{"formula": "CaAgZn2", "sg": "Fm-3m, cubic", "xc": "MACE-MPA-0 (machine-learned potential)", "longitudinal wave velocity of the polycrystalline aggregate [km s⁻¹]": 2.935, "speed of sound (shear waves, polycrystal) [km s⁻¹]": 0.963, "θ_D from elastic constants [K]": 120.5}
{"formula": "ordered Hf0.5Zr0.5Se1.5Te1.5", "sg": "Pm, monoclinic", "xc": "vdW-DF-cx", "density of states within about 0.2 eV of the Fermi energy [states/eV per atom]": 0.236}
{"formula": "CuSn4As3", "sg": "P-6m2", "xc": "PET-OMAD-S (machine-learned potential)", "remark": "without LO-TO splitting", "highest-frequency Γ mode without LO–TO splitting [cm^-1]": 230}
{"formula": "CuAl", "sg": "P-6m2, hexagonal", "case": "uniaxial strain ε = -0.75% along [0001]", "xc": "EAM (force field)", "remark": "without LO-TO splitting", "highest-frequency Γ mode without LO–TO splitting [cm^-1]": 306}